DFT results

PBEsol on HSE06 geometries gives interstitial F next to interstitial H in bixbyite In2O3 (space group Ia-3) (charge +1, spin 1/2, about C1 symmetry, nucleus: In with 6 O at 2.09 to 2.24 Å, 2.24 Å from the atom with the most spin) (remark: the defect's images may have set the spin's place; the isotropic part lacks core polarization) an indium-115 isotropic HFC constant of -152 MHz and a ¹¹⁵In anisotropic HF coupling A_aniso (A∥ = A_iso + 2A_aniso) of -0.55 MHz.

HSE06 hybrid DFT predicts that N at an interstitial site (N_{i}) in InGaZnO4 (indium gallium zinc oxide) (space group No. 10) (Ga and Zn ordered in rows, charge +1, spin 1, about Cs symmetry, nucleus: In with 5 O at 2.09 to 2.26 Å and 1 N at 2.26 Å, 2.26 Å from the atom with the most spin, mean of 2 alike) (remark: this charge is never the stable one; the isotropic part lacks core polarization) has an indium-115 isotropic HFC constant of 51.6 MHz and a ¹¹⁵In anisotropic HF coupling A_aniso (A∥ = A_iso + 2A_aniso) of 12.7 MHz.